{"formula": "a-InGaO (In:Ga = 2:1)", "case": "O atom (bonded to 3 In; 1.86 Å from the defect) at interstitial H (charge +1; as a hydroxyl; nearest metals Ga at 2.5 Å, In at 2.7 Å, In at 2.8 Å, Ga at 3.1 Å and In at 3.1 Å)", "xc": "LAK on r2SCAN geometries", "remark": "such values missed their lab check; a learned potential made the glass; includes a lasting rearrangement of the glass", "¹⁷O quadrupolar coupling constant C_Q [MHz]": 2.57}
{"formula": "Mo((CH3)3CN)2(N(CH3)2)2 adsorbed on Mo(321) precovered with 5.4 CO per nm²", "case": "1.67 nm² cell", "xc": "RPBE//rev-vdW-DF2", "remark": "the same calculation in rev-vdW-DF2 missed its lab check on clean surfaces", "adsorption energy E_ads (negative = bound) [eV]": 1.48}
{"formula": "HfF₄(100)", "case": "ligand transfer F* + Sn(CH3)4 → CH3* + SnF(CH3)3, which hands CH3 to a top Hf atom (originally bonded to 6 F), 1.52 nm² cell", "xc": "ωB97M-V//r2SCAN+rVV10", "remark": "not checked against measurements", "reactant adsorption energy before reaction (negative means binding) [eV]": -0.55, "ΔE_rxn (separated reactants → separated products) [eV]": 1.17, "energy of reaction from the isolated reactants to the adsorbed products, without desorption [eV]": -0.66, "product desorption energy [eV]": 1.83}
{"formula": "HfO₂:(Al,Mo) in the polar Pca2₁ phase, on 6.25% and 3.12% of cation sites respectively", "case": "stress-free, one quasi-random Hf29Al2MoO64 cell, single domain, axis 1 the long one and 3 along the polarization as counted from fluorite", "xc": "hybrid DFT (HSE06)", "remark": "not checked against measurements", "e33 [C/m²]": -1.89, "e31 [C/m²]": -3.15, "e32 [C/m²]": -1.74, "e15 [C/m²]": -0.66, "e24 [C/m²]": 0.51}
{"formula": "NiSi", "sg": "#62", "case": "phosphorus trapped by the nickel vacancy", "xc": "RPBE on rescaled r2SCAN geometries", "remark": "not checked against measurements; the lowest interstitial has a host atom off its site, which may take a high barrier to reach; in the undisturbed crystal it would dissolve less, bind to vacancies much more strongly and perhaps move faster", "log₁₀(N_vac/N_host) for a trapped P fraction of 0.5 at T = 100 °C": -23.9, "log₁₀(N_vac/N_host) for a trapped P fraction of 0.5 at T = 400 °C": -13.3, "log₁₀(N_vac/N_host) for a trapped P fraction of 0.5 at T = 800 °C": -8.4}
{"formula": "Ba:ZrO₂ in the antipolar Pbca phase, 6.25 cation% Ba, with compensating V_O on 3.12% of O sites", "case": "clamped to the polar phase's (001) plane at -2% biaxial strain, in its own lowest orientation, one quasi-random Zr30Ba2O62 cell", "xc": "DFT (r2SCAN)", "remark": "not checked against measurements", "computed band gap (counting any defect levels) [eV]": 4.21}
{"formula": "amorphous In-Ga oxide (In:Ga = 1:1)", "case": "O atom (bonded to 2 In and 1 Ga; 2.80 Å from the defect) at interstitial H (charge -1; as H on metal; nearest metals Ga at 1.7 Å, In at 1.8 Å, Ga at 2.7 Å, In at 3.1 Å and Ga at 3.3 Å)", "xc": "DFT (r2SCAN)", "remark": "such values missed their lab check; a learned potential made the glass; usually not the lowest form at this charge; includes a lasting rearrangement of the glass", "¹⁷O quadrupolar coupling constant C_Q [MHz]": 5.21, "asymmetry ηQ of the quadrupole coupling tensor": 0.89}
{"formula": "SiO₂/4H-SiC structure with polar interfaces", "case": "C atom (bonded to 1 H at 1.09 Å and 3 Si at 1.99 to 2.01 Å; 3.7 Å from the defect's centre; 0.5 Å into the amorphous SiO2 from the interface at the Si face (0001) of 4H-SiC) at an O vacancy (charge 0; 2.7 Å into the amorphous SiO2 from the interface at the Si face (0001) of 4H-SiC) in a stack", "xc": "PBEsol ΔSCF on HSE06 geometries", "remark": "atoms' shifts narrowly missed their lab check; one small model of the interface", "C 1s core-level shift relative to the same atom in the defect-free structure [eV]": 0.02, "C 1s chemical shift due to initial-state effects, relative to the same atom in the defect-free system [eV]": 0.03, "ΔEB^final(C 1s), screening term only, vs. the same atom without the defect [eV]": -0.01}
{"formula": "a-GaZnO (Ga:Zn = 1:2)", "case": "O atom (bonded to 4 Zn; 3.53 Å from the defect) at an O vacancy holding two H (charge 0; as two H on metals; the missing O was bonded to 1 Ga and 3 Zn; nearest metals Ga at 1.7 Å, Zn at 2.2 Å, Zn at 2.4 Å, Zn at 2.5 Å and Zn at 3.3 Å)", "xc": "HSE06 on r2SCAN geometries", "remark": "such values missed their lab check; a learned potential made the glass; includes a lasting rearrangement of the glass", "¹⁷O quadrupolar coupling constant C_Q [MHz]": 3.16}
{"formula": "a-GaZnO (Ga:Zn = 1:1)", "case": "Zn atom (bonded to 5 O; 2.46 Å from the defect) at interstitial H (charge -1; as a hydroxyl; nearest metals Zn at 2.2 Å, Ga at 2.5 Å, Zn at 2.5 Å, Zn at 2.7 Å and Ga at 3.0 Å)", "xc": "HSE06 on r2SCAN geometries", "remark": "such values missed their lab check; a learned potential made the glass; metals trap two of the electrons", "nuclear quadrupole coupling constant C_Q of ⁶⁷Zn [MHz]": 12.4}
{"formula": "gas-phase protolysis Pt(CH3)CpCl2 + HCl → PtCpCl3 + CH4", "xc": "ωB97X-D3(BJ)", "molar reaction entropy ΔrS at T = 298 K and p = 1 bar [J/(mol K)]": 9.8, "reaction zero-point energy change ΔE_ZPE [kJ/mol]": 5.1}
{"formula": "O vacancy near the interface of a-Al₂O₃ on ML MoS₂", "case": "4.4 Å into the amorphous Al2O3 from interface 1, at a site bonded to 3 Al", "xc": "r2SCAN+rVV10", "remark": "one site in one model; one charge is only metastable; includes a wider rearrangement of the stack; not converged with the cell's size; a lower structure may be missing; the same calculation in HSE06 missed its lab check", "+2/+1 transition energy above the valence-band top of single-layer MoS₂ [eV]": 2.47, "+2/0 transition energy above the valence-band top of single-layer MoS₂ [eV]": 2.33}
{"formula": "Pd2Al3", "sg": "P-3m1", "case": "free-standing 0.98 nm diameter [2-1-10] nanowire, 20 atoms per repeat, as Al12Pd8, 300 K, current along the wire", "xc": "PBEsol on rescaled r2SCAN geometries", "remark": "not checked against measurements", "ballistic conductance Gb [G₀]": 8.15, "ballistic conductance per unit area [×10¹⁵ S/m²]": 0.842, "conductance per unit cross section relative to bulk in the ballistic limit": 1.51, "ratio of electrical conductivity to that of the bulk for a common constant relaxation time": 1.23}
{"formula": "process NH₂OH + GeH(GeH₃)₃ → GeH(GeH₃)₂(ONH₂) + GeH₄ in the aqueous phase", "case": "undissociated molecules at 1 mol/L in pure water, no explicit solvent", "xc": "ωB97M-V/C-PCM//B3LYP-D4", "remark": "checked against only a few measurements", "Gibbs free energy of reaction at 25 °C [kJ/mol]": 19.3}
{"formula": "wurtzite GaN", "sg": "P63mc", "case": "Fe on Ga's site next to a vacancy of N, net spin 5 μB at charge +3 and 4 μB at charge +2, in a metastable form at charge +2", "xc": "hybrid DFT (HSE06)", "remark": "such barriers missed their lab check, and real ones can be far lower", "classical hole capture barrier at charge +2 from the configuration coordinate diagram [eV]": 0.12, "Marcus barrier for hole capture in charge state +2 [eV]": 0.12}
{"formula": "aqueous reaction H₃PO₄ + In(OH)₂(OInCl₂(H₂O))(H₂O) → P(O)(OH)₂(OInCl₂(H₂O)) + In(OH)₃(H₂O)", "case": "undissociated molecules at 1 mol/L in pure water, no explicit solvent", "xc": "ωB97M-V/C-PCM//B3LYP-D4", "remark": "checked against only a few measurements", "Gibbs free energy of reaction at 25 °C [kJ/mol]": 4.7}